crystal, symmetry, system, method, remark, result
B₂NP, "P4̄m2, tetragonal", -, PBE, -, volume 8.8 Å³ per atom
Mo₂S₃Se, -, "two-dimensional structure, +1% biaxial strain in its plane", PBEsol, doubtful, ionization energy 5.99 eV